{"compound": "gas-phase proton-transfer reaction GaF₃ + CH₃SH → Ga(CH₃S)F₂ + HF", "method": "ωB97X-D3(BJ)", "ΔS‡ (298 K, 1 bar, singlet path, vs. separated reactants) [J/(mol K)]": -153.3, "zero-point vibrational energy contribution to the enthalpy of activation from separated reactants along the singlet path [kJ/mol]": -1.1}
{"compound": "bare Si₀.₅Ge₀.₅(001)-2×1", "system": "band of the wag of SiH2 bonded to two Si (mixed with the twist of SiH2 bonded to two Si; rock of SiH3 bonded to Si; one mode per cell) at the reacting site after the step Si2H6(g) → Si2H5* + H* (at the two atoms of one dimer (bare Si and bare Si)), supercell cross-section 2.5 nm²", "method": "r2SCAN+rVV10", "remark": "not checked against measurements; the product may have lower forms", "IR band intensity per simulation cell (electric field along the surface normal) [km/mol]": 12}
{"compound": "free-standing (111) slab of monoclinic (P21/c) HfO₂ with 5 cation layers", "system": "double-sided HCl adsorption, 3 per side per 49 Å² cell", "method": "r2SCAN on r2SCAN+rVV10 geometries", "remark": "not checked against measurements; sensitive to the arrangement of H", "absolute vacuum-level difference between the two surfaces [eV]": 0.00}
{"compound": "amorphous In₂O₃ (a-In₂O₃)", "system": "O atom (bonded to 3 In; to 4 In without the defect; 1.44 Å from the defect) at interstitial H (charge -1; as a hydroxyl; nearest metals In at 2.5 Å, In at 2.7 Å, In at 2.8 Å, In at 2.9 Å and In at 2.9 Å)", "method": "DFT (r2SCAN)", "remark": "not checked against measurements; a learned potential made the glass; it may ionize in a larger cell; metals trap two of the electrons, and in HSE06 such forms are almost never as stable as charge +1; includes a lasting rearrangement of the glass; without the cell's charged background, about 0.2 eV higher per unit of positive charge; with the core hole its sign may differ", "initial-state O 1s core-level shift (CLS) from the mean O binding energy in the defect-free film [eV]": -0.29, "initial-state O 1s core-level binding energy shift relative to the same atom in the defect-free structure [eV]": -0.04}
{"compound": "amorphous oxide of In and Zn in the atomic ratio 1:5", "system": "Zn atom (bonded to 5 O at 1.96 to 2.22 Å), defect-free, melt-quenched sample 3", "method": "r2SCAN with semicore states", "remark": "such values missed their lab check; a learned potential made the glass", "⁶⁷Zn quadrupolar coupling constant C_Q [MHz]": -22.6}
{"compound": "the reaction Al(Me-amd)I* → AlI* + Me-amd* on Al-terminated NiAl(100)", "system": "Me-amd: N,N'-dimethylacetamidinate", "method": "harmonic transition-state theory on optB88-vdW//rev-vdW-DF2", "remark": "the same calculation in rev-vdW-DF2 missed its lab check on barriers; a lower minimum than the products' lies just after the saddle", "log10 of the reverse rate constant in s⁻¹ at 300 °C, per site at unit coverages": 5.8}
{"compound": "gaseous Ni(OH)(hfac)⁺", "system": "cation of: (hexafluoroacetylacetonato)(hydroxo)nickel", "method": "ωB97M-V//ωB97X-D3(BJ)", "remark": "a ground state's spin is unsure; spin-contaminated", "spin degeneracy of the electronic ground state": 2}
{"compound": "first transition state of the Si-N bond-breaking wet-etch reaction of Si(OH)₃-NHSiH₃ (SiN_x cluster model) with aqueous HF₂⁻", "system": "4 further explicit waters, etchant at 1 mol/L, associative path; at this point: Si-F forms and H transfer", "method": "ωB97M-V/SMD//B3LYP-D4", "WBI(Si–N_leaving)": 0.78, "IAO atomic charge at the Si centre [e]": 1.86, "IAO atomic charge on the departing N atom [e]": -1.19, "Wiberg index for the partially formed Si-F bond": 0.19}
{"compound": "InGaZnO4", "space_group": "P2/m", "system": "Hf on In's site next to W on In's site, with its cations ordered, on the In site with 6 O neighbours at a mean 2.19 Å and the In site with 6 O neighbours at a mean 2.19 Å, net spin 1 μB at charge +3 and 2 μB at charge +2, in a metastable form at charge +3", "method": "DFT (r2SCAN)", "remark": "the pair isn't bound at some charges; such barriers missed their lab check, and real ones can be far lower", "classical barrier for hole capture at charge state +2 (configuration-coordinate diagram) [eV]": 0.13}
{"compound": "zinc-blende GaAs", "space_group": "F-43m", "system": "interstitial Rh, net spin 2 μB at charge +1 and 1 μB at charge 0", "method": "HISS", "remark": "other motions may carry the capture; such barriers missed their lab check, and real ones can be far lower", "Marcus activation energy for electron capture by the defect in charge state +1 [eV]": 0.37}
{"compound": "Al(CH₃)₃ adsorbed on (CH₃)₃CN-precovered Mo(321) with 3.0 (CH₃)₃CN per nm²", "system": "cell cross-section 1.67 nm^2", "method": "r2SCAN+rVV10//rev-vdW-DF2", "remark": "the same calculation in rev-vdW-DF2 missed its lab check on clean surfaces; it may split as it lands; an adsorbed state may be short-lived; the layer has a lower arrangement that the search missed; the search may have missed a lower arrangement of the layer; the clean surface's cell may differ in width", "weakening of adsorption relative to the clean surface (positive if weaker) [eV]": 1.35}
{"compound": "amorphous In-Ga-Zn oxide (In:Ga:Zn = 1:4:1)", "system": "Ga atom (bonded to 5 O; 2.42 Å from the defect) at interstitial H (charge -1; as a hydroxyl; nearest metals Ga at 2.4 Å, Ga at 2.5 Å, In at 2.5 Å, Ga at 3.3 Å and Ga at 3.5 Å)", "method": "HSE06 on r2SCAN geometries", "remark": "such values missed their lab check; a learned potential made the glass; the structure isn't a minimum in HSE06; metals trap two of the electrons, and in HSE06 such forms are almost never as stable as charge +1; includes a lasting rearrangement of the glass", "gallium-71 quadrupolar coupling C_Q [MHz]": -10.6}
{"compound": "a shorted capacitor of wurtzite AlN (0001) between Pt(111) electrodes", "system": "8 cation planes thick, fcc Pt strained to fit the film, abrupt single-domain model, with 1 N removed and 1 O added for each outermost cation at its top interface, at the bottom electrode", "method": "RPBE on r2SCAN+rVV10 geometries", "remark": "the same calculation in r2SCAN+rVV10 missed its lab check; an electrode reconstructed; includes any change in the interface's bonding", "switching-induced shift of the electron injection barrier (P away from minus toward the electrode) [eV]": -0.07}
{"compound": "H/Si(100)-(2×1) (1 H per dimer atom, then H → I at 3.4 nm⁻²)", "system": "recoil ejection of I from the surface, outermost I atom with 1 I-Si bond to the surface, recoil along the outward surface normal, 1.18 nm² cell, 0 K", "method": "r2SCAN molecular dynamics", "remark": "not checked against measurements", "estimated outward kinetic energy of the ejected I atom after a recoil of 4.355 eV [eV]": 0.18, "estimated outward kinetic energy of the ejected I atom after a recoil of 4.594 eV [eV]": 0.45}
{"compound": "amorphous In-Zn oxide (In:Zn = 1:1)", "system": "O atom (neighbours Zn at 1.92 Å (which has 4 O), In at 2.16 Å (6 O), In at 2.26 Å (5 O), In at 2.28 Å (6 O)), defect-free, quenched sample 7, 1 eV broadening, energy scale calibrated to ZnO's measured peak", "method": "LAK with a full core hole on r2SCAN geometries", "remark": "not checked against measurements; a learned potential made the glass", "O K-edge absorption intensity at the top of peak 1 of 3 (as a cross section) [Mb]": 1.17, "σ_peak (O K-edge, 2nd of 3 peaks) [Mb]": 0.64, "σ_peak (O K-edge XAS, peak 3 of 3) [Mb]": 0.40}
{"compound": "the reaction HCHO* → HCO* + H* on Ru(0001) precovered with 2.0 CH2CHCHCH2 per nm²", "system": "1.02 nm² cell", "method": "RPBE//rev-vdW-DF2", "remark": "not checked against measurements; an adsorbed state may be short-lived", "reaction energy relative to isolated adsorbed species, without coadsorbate interactions [eV]": -0.39}
{"compound": "amorphous SiO2 with 4.1 F per nm²", "system": "etch step (*O)SiF3 + CF3(g) → *O• + SiF3(CF3)(g) (CF3• breaking the last Si-O back bond, from the Si side; once the site has reacted with 2 HF), at a site where one Si atom starts bonded to F at 1.56, F at 1.57, F at 1.57, O at 1.60 Å, 1.45 nm² cell", "method": "r2SCAN+rVV10", "remark": "not checked against measurements; one patch of a glass that a learned potential made; one site of one small amorphous model; the surface is metastable, as it has a lower form", "binding energy of the reactant on the surface before reaction (negative if bound) [eV]": -0.28, "energy of the separated products relative to the separated reactants, at the most favourable site found [eV]": 2.85}
{"compound": "ZB indium phosphide", "system": "Ti_In, net spin moment: 0 μB for charge +1, 1 μB for charge 0", "method": "hybrid DFT (HSE06)", "E(0/+1) - E_VBM [eV]": 0.59, "donor ionization energy (0/+1) [eV]": 0.76, "experiment": "InP (F-43m): defect level below the conduction band 0.63 eV (for Ti, donor, substitutional, DLTS), defect level below the conduction band 0.54 eV (for Ti, donor, Ti4+/Ti3+, DLTS)"}
{"compound": "Ir interstitial in amorphous SiBCN with an H content of 8%", "system": "Fermi energy at midgap", "method": "HSE06 on r2SCAN geometries", "remark": "not checked against measurements; the glass is a bond-switching model; no lower charge was tried; the guest binds to a flaw of the glass in some cells", "stable charge state q [e]": -1}
{"compound": "amorphous In-Ga-Zn oxide (In:Ga:Zn = 4:1:1)", "system": "O atom (neighbours Ga at 1.79 Å (which has 4 O), In at 2.05 Å (5 O), In at 2.22 Å (6 O)), defect-free, quenched sample 5, 1 eV broadening, energy scale calibrated to ZnO's measured peak", "method": "r2SCAN with a full core hole", "remark": "not checked against measurements; a learned potential made the glass", "O K-edge absorption intensity at the top of peak 1 of 2 (as a cross section) [Mb]": 0.99, "σ_peak (O K-edge, 2nd of 2 peaks) [Mb]": 0.44}
{"compound": "gaseous CoCl(CO)3", "system": "name: tricarbonylchlorocobalt", "method": "binary-encounter-Bethe (BEB) theory on G0W0 levels//ωB97X-D3(BJ)", "remark": "not checked against measurements; a ground state's spin is unsure", "total ionization cross section at an incident electron energy of 10 eV [Å²]": 0.108, "total ionization cross section at an incident electron energy of 12 eV [Å²]": 0.755, "total ionization cross section at an incident electron energy of 15 eV [Å²]": 1.89, "total ionization cross section at an incident electron energy of 20 eV [Å²]": 4.18, "total ionization cross section at an incident electron energy of 30 eV [Å²]": 8.74, "total ionization cross section at an incident electron energy of 50 eV [Å²]": 13.3}
{"compound": "bare TiO₂(101) in the anatase structure", "system": "reaction H2O → OH* + H* (dissociative adsorption), slab area 1.16 nm² per cell", "method": "r2SCAN+rVV10", "saddle-point distance R(H···O) of the bond formed in the reaction [Å]": 1.15, "saddle-point distance R(O···Ti) of the bond formed in the reaction [Å]": 2.02, "TS bond length of the scissile H-O bond [Å]": 1.35, "lower limit of the transition-state imaginary vibrational frequency [cm-1]": 839}
{"compound": "α-gallium nitride", "system": "Li_Ga-B_Ga complex, total magnetization (μB): 1 for q = +1, 0 for q = 0, metastable minimum for q = +1", "method": "DD-r2SCAN", "remark": "the same atoms are lower as another defect; from an extrapolated curve; such values missed their lab check", "energy released on relaxing charge state +1 from the equilibrium geometry of charge state 0 to its own [eV]": 0.62, "Huang–Rhys S of the final charge state +1 after a vertical transition at the geometry of charge state 0": 15}
{"compound": "amorphous In-Zn oxide (In:Zn = 2:1)", "system": "O atom (neighbours Zn at 2.02 Å (which has 4 O), In at 2.17 Å (5 O), In at 2.20 Å (5 O), In at 2.43 Å (6 O)), defect-free, quenched sample 4, 1 eV broadening, energy scale calibrated to ZnO's measured peak", "method": "r2SCAN with half a core hole", "remark": "such values missed their lab check; a learned potential made the glass", "X-ray absorption onset E_onset at the O K edge (0.25 Mb criterion) [eV]": 531.04, "center of gravity of the O K-edge absorption from 528 to 548 eV [eV]": 538.09, "E_peak (O K-edge XAS, peak 1 of 4) [eV]": 532.9, "O K-edge photoabsorption peak location (no. 2 of 4) [eV]": 537.3, "oxygen K-edge NEXAFS peak position (3rd peak out of 4) [eV]": 540.1, "energy position of peak 4 of 4 in the O K-edge X-ray absorption near-edge structure [eV]": 545.0}
{"compound": "Ti(CH₃)Cl₃* + SiI₃* → Ti(CH₃)Cl₂* + SiClI₃* over Si-terminated C49 TiSi₂(021), with the axes ordered a < c < b", "method": "harmonic transition-state theory on RPBE//rev-vdW-DF2", "remark": "the surface itself rearranges; DFT didn't follow the whole path", "log10 of the reverse rate constant in s⁻¹ at 300 °C, per site at unit coverages": 11.6}
{"compound": "amorphous HfO₂ film on amorphous InGa₃Zn₂O₈", "system": "O atom (bonded to 1 H at 0.98 Å and 2 Hf at 2.11 to 2.18 Å; bonded to the added H; 5.2 Å into the amorphous HfO2 from the interface) at interstitial H (charge +1; 5.7 Å into the amorphous HfO2 from the interface) in a stack", "method": "PBEsol ΔSCF on HSE06 geometries", "remark": "atoms' shifts narrowly missed their lab check; one small model of the interface; includes a wider rearrangement of the stack", "O 1s binding energy shift relative to the average inside the defect-free amorphous HfO₂ [eV]": 1.40, "initial-state term of the O 1s XPS chemical shift, measured from the mean peak position within the amorphous HfO₂ layer of the model without the defect [eV]": 0.73, "screening contribution to the O 1s binding-energy shift with respect to the average inside the a-HfO₂ without the defect [eV]": 0.67}
{"compound": "zinc-blende gallium phosphide", "system": "O_P-N_P complex, charge 0, spin 1/2, about Cs symmetry, nucleus: N with 4 Ga at 2.02 to 2.05 Å, part of the defect, 2.05 Å from the atom with the most spin", "method": "hybrid DFT (HSE06)", "smallest-magnitude principal value of the ¹⁴N hyperfine tensor [MHz]": 34.3, "¹⁴N principal hyperfine coupling constant (middle by magnitude) [MHz]": 34.4, "A(¹⁴N) principal value (largest in magnitude) [MHz]": 44.0, "core polarisation term of the ¹⁴N isotropic HFCC [MHz]": -2.72}
{"compound": "baddeleyite (zirconia)", "system": "Si_Zr-F_O complex, charge 0, spin 1/2, on the O site with 4 Zr at a mean 2.21 Å, about C1 symmetry, nucleus: O with 3 Zr at 2.08 to 2.18 Å, 2.67 Å from the atom with the most spin", "method": "r2SCAN on HSE06 geometries", "remark": "this charge is never the stable one; in a test radical the isotropic part was over 25% off the all-electron value", "¹⁷O isotropic hyperfine coupling constant [MHz]": -28.6, "uniaxial hyperfine constant b of the oxygen-17 nucleus (A∥ = a + 2b) [MHz]": -3.54}
{"compound": "gas-phase dissociative ionization e⁻ + VCl3(OSiMe3) → VCl2(OSiMe3)⁺ + Cl + 2 e⁻", "method": "r2SCAN-D4//ωB97X-D3(BJ)", "remark": "not checked against measurements", "thermochemical threshold E_th(0 K) [eV]": 11.32}
{"compound": "substitutional Rh at the Ti site 5.1 Å below the Si/Ti-terminated TiSi(210) surface", "system": "axis convention b < c < a", "method": "RPBE on rescaled rev-vdW-DF2 geometries", "remark": "the same calculation in rev-vdW-DF2 missed its lab check on pure metals", "substitutional energy of Rh at the Ti site (μ_Rh and μ_Ti from the pure solids) [eV]": 1.10}
{"compound": "second transition state in the aqueous cleavage of the Zn-O bond of Zn(OH)(H2O)2-OZn(OH)(H2O)2 (a cluster model of an oxide of In, Ga, Zn or Sn, such as IGZO or ITO) by H2PO4⁻", "system": "3 further explicit waters, etchant at 1 mol/L, a path on which the metal first binds the new group; at this point: H transfer", "method": "ωB97M-V/SMD//B3LYP-D4", "WBI(Zn–O_leaving)": 0.09, "IAO atomic charge at the Zn centre [e]": 1.55, "IAO atomic charge on the departing O atom [e]": -0.92}
{"compound": "amorphous oxide of In and Zn in the atomic ratio 5:1", "system": "O atom (bonded to 4 In; 2.80 Å from the defect) at interstitial H (charge -1; as H on metal; nearest metals In at 1.8 Å, In at 2.2 Å, In at 2.8 Å, In at 3.0 Å and In at 3.3 Å)", "method": "DFT (r2SCAN)", "remark": "such values missed their lab check; a learned potential made the glass; the structure isn't a minimum in HSE06; usually not the lowest form at this charge", "NQCC C_Q for ¹⁷O [MHz]": -1.92, "quadrupole asymmetry parameter η": 0.35}